Calculated properties

- a-InGaZnO (In:Ga:Zn = 4:2:3), O atom (neighbours Zn at 1.91 Å (which has 4 O), In at 2.11 Å (5 O), In at 2.14 Å (6 O), Zn at 2.26 Å (5 O)), non-defective cell, melt-quench realization 5, spectrum broadened by 1 eV, photon energies calibrated using the experimental ZnO peak: r2SCAN with half a core hole (remark: such values missed their lab check; a learned potential made the glass) E_onset (O K-edge, σ = 0.25 Mb) 531.36 eV, centroid energy of the O K-edge absorption spectrum between 528 and 548 eV 538.76 eV, location of the 1st of 2 maxima in the O K-edge absorption cross-section 534.5 eV, O K-edge absorption peak energy (2nd of 2 peaks) 541.2 eV